Computed values

With r2SCAN, we obtain for hexagonal Cu$_3$Ta$_7$O$_{19}$ (P6$_3$/m) a formation enthalpy of -2.68 eV/atom.

Calculations on tetragonal Na$_2$CaTeBr$_2$ (I4/mmm) with HSE06 yield a calculated smallest direct gap of 3.20 eV.

With r2SCAN, we obtain for cubic Ba$_2$InNbO$_6$ (Fm$\bar{3}$m) a formation enthalpy of -2.90 eV/atom.

Calculations on trigonal TiNbCCl$_2$ (P3m1) with PBEsol yield a volume of 16.5 Å3/atom.

With r2SCAN, we obtain for tetragonal BaAc$_2$O$_4$ (I$\bar{4}$2d) a volume of 17.6 Å3/atom.

With PBEsol, we obtain for tetragonal Y$_3$Au$_2$ (P4/mbm) a net magnetic moment μ of 0.00 μ_B/atom.

With r2SCAN+rVV10, from the optical spectrum, we obtain for tetragonal BaNi$_2$P$_2$ (I4/mmm) an intraband plasma energy ħω_p of 5.02 eV.

Calculations on cubic SbTe (Fm$\bar{3}$m) with r2SCAN yield a volume of 31.3 Å3/atom.

Calculations on trigonal CaMgZnN$_2$ (P$\bar{3}$m1) with r2SCAN, of the electrons alone, at long wavelengths yield a refractive index of 2.449 and an optical birefringence of 0.041.

With r2SCAN, we obtain for alpha-NaVO$_3$ a net magnetic moment μ of 0.00 μ_B/atom.

Calculations on tetragonal LaRu$_2$Si$_2$ (I4/mmm) (wavelength: 633, thickness: 10) with r2SCAN, for the best-conducting or the mean polarisation yield a lowest plasmon resonance energy (max-conductivity or avg. polarization) of 16.12 eV.

Calculations on tetragonal Na$_2$BaBiH (P4/mmm) with r2SCAN yield a volume of 27.7 Å3/atom.

Calculations on orthorhombic NaCu$_2$S$_2$ (Pnnm) with rev-vdW-DF2 yield a volume of 18.2 Å3/atom.

With HSE06, we obtain for monoclinic Li$_5$Nd$_9$Ti$_{16}$O$_{48}$ (Pm) (remark: 4f levels left out) a calculated bandgap energy of 4.33 eV.

Calculations on trigonal BiSbSe$_2$Br$_2$ (P3m1) with r2SCAN+rVV10 yield a volume of 30.7 Å3/atom.

Calculations on AcGaO3 (R3m) with r2SCAN, of the electrons alone, at long wavelengths yield an optical birefringence of 0.023 and a refractive index of 2.019.